Q: What does transition-state theory on rev-vdW-DF2//r2SCAN+rVV10 give for bis(cyclopentadienyl)cobalt adsorbed on a full inhibitor layer of acetic acid (bound by AcOH + OH* → C2H3O2* + H2O; 0.7 per nm²) on methyl-functionalized amorphous SiO2 (model of SiOCH) with 2.8 Si-CH3/nm² and 1.4 OH/nm² (10 Pa gas pressure, 1.45 nm² cell) (remark: not checked against measurements; one patch of a glass that a learned potential made; the slab may have a lower form; with estimated vibrations)?
A: The log10 θ_eq of the intact molecule at 250 °C, neglecting reactions is -7.8.

Task: estimate the transition-state theory on optB88-vdW//r2SCAN+rVV10 result for (2,4-dimethylpentadienyl)(ethylcyclopentadienyl)ruthenium adsorbed on H/Si(100)-(2×1) at one H per dimer atom (1.18 nm² periodic slab model) (remark: not checked against measurements; crowded by its periodic images).
Answer: Arrhenius parameter E_a of molecular desorption at 250 °C 0.76 eV, log10[k_des,mol (s⁻¹)] at 150 °C 8.7, log10[k_des,mol (s⁻¹)] at 250 °C 10.5, log10[k_des,mol (s⁻¹)] at 350 °C 11.6 and log10[k_des,mol (s⁻¹)] at 450 °C 12.4

Task: estimate the r2SCAN+rVV10 result for Hf in place of Zr at the 180° domain wall on (010) in polar orthorhombic (Pca21) ZrO2 (with the tetragonal pattern kept and the polar layers in register, charge 0, defect at (0, 0, 0) of the non-polar parent's cell, one defect per 54 Å² of wall) (remark: not checked against measurements).
Answer: defect-to-DW binding energy (positive means attraction) 0.003 eV and absolute domain-to-domain energy difference of the defect 0.000 eV

Q: What does hybrid DFT (HSE06) give for a Ga dopant on a Ta site in anosovite-type tritantalum pentanitride (occupying 8f with 6 N neighbours at an average 2.09 Å) (remark: this charge state isn't settled)?
A: The nearest-neighbour Ga–N distance, charge state +2 is 1.94 Å, the off-center distance of the Ga dopant, charge state +2 is 0.27 Å, the nearest-neighbour Ga–N distance, charge state +1 is 1.93 Å, the off-center distance of the Ga dopant, charge state +1 is 0.27 Å, the nearest-neighbour Ga–N distance, charge state -2 is 1.92 Å and the off-center distance of the Ga dopant, charge state -2 is 0.10 Å.

Q: What does rev-vdW-DF2 give for CH2C(O)O(a) → CH2(a) + CO2(a) on the ruthenium (0001) surface (remark: this method missed its lab check)?
A: The barrier height from the adsorbed reactant to the transition state is 1.12 eV.

Q: What does PBEsol on rescaled r2SCAN geometries give for F trapped at a vacancy in Al [Fm-3m] (F next to 3 Al, including the vacancy's formation, F taken from HF with release of H2) (remark: not checked against measurements)?
A: The dissolution energy neglecting zero-point vibrations is 0.46 eV and the E_sol incl. r2SCAN ZPE is 0.40 eV.

Task: estimate the B2GP-PLYP-D3(BJ)//ωB97X-D3(BJ) result for gas-phase negative ion formation via e⁻ + TaOF3 → TaF3 + O⁻ (remark: not checked against measurements).
Answer: thermochemical onset at 0 K 6.70 eV

Q: What does DFT-PBEsol give for Au6 cluster on Rh(111) (lowest-energy non-flat-lying structure)?
A: The closest Au···Au contact within the cluster is 2.64 Å, the nearest-neighbour distance to surface Rh is 2.63 Å, the net Bader charge of the cluster is -0.60 e, the m_s of the cluster (Hirshfeld, net) is 0.0 μ_B and the cluster–substrate binding energy excluding the relaxation of the detached cluster (positive = bound) is 9.66 eV.